Q: What does GGA-PBEsol give for Au₂CdSiS₂Se₂ (C2, No. 5)?
A: The mean electron mass is 0.22 electron masses.

Task: estimate the GGA-PBE result for Y₂CoPdSi₂ (Pmmn, No. 59).
Answer: largest spin moment on one atom 0.000 μB

Q: What does vdW-DF3-opt2 give for H8NC3Cl (P21/c) (+1.2% uniaxial strain along [010])?
A: The hole mass (harmonic mean over directions) is 3.320 m_e.

Q: What does mBEEF give for Nb₆AlPb (Pm-3, No. 200)?
A: The density of states within about 0.2 eV of the Fermi level is 1.307 states/eV per atom.

In the lab, U3Si (Pm-3m) shows a = 4.346 Å (δ', Cu3Au type, phase stable above 765 C). In the lab, U3Si (I4/mcm) shows a density of 15.6 g/cm³.
Q: What does r²SCAN give for cubic triuranium silicide?
A: The lattice constant a is 4.241 Å, the density is 16.16 g/cm³, the mean distance to the nearest neighbour is 2.999 Å and the shortest distance from U to another atom is 2.999 Å.

Task: estimate the revTPSS result for La₂Ru₂GaSi (P4mm, No. 99).
Answer: density of states within about 0.2 eV of the Fermi level 0.825 states/eV per atom

Task: estimate the GGA-PBEsol result for Cs₂TiF₂Cl₄ (C2/m, No. 12).
Answer: median energy of the optical transitions 8.510 eV

Task: estimate the GGA-PBEsol result for ordered Sr₀.₇₅Ca₀.₂₅O (Cmmm, No. 65).
Answer: transverse speed of sound in a polycrystal 3.648 km/s and elastic Debye temperature 476.7 K